DFT results

Calculations on In4P3Sb [P1] with HSE06 yield a computed largest gap near E_F of 0.368 eV and a computed HOMO-LUMO energy gap ΔE_HL of 0.368 eV.

Calculations on Hg₆Zn₃TeS₅Se₃ [Cm] (two widely spaced dopants) with HSE06 yield a computed largest gap near E_F of 0.752 eV and a computed HOMO-LUMO energy gap ΔE_HL of 0.752 eV.

Calculations on scandium sesquitelluride [P1̄] with B3LYP yield a computed largest gap near E_F of 1.311 eV and a computed HOMO-LUMO energy gap ΔE_HL of 1.311 eV.

Calculations on Ba substituting for Sr in SrSeO4 [P21/c] (1 in 4) with HSE06 yield a computed largest gap near E_F of 6.057 eV and a computed HOMO-LUMO energy gap ΔE_HL of 6.057 eV.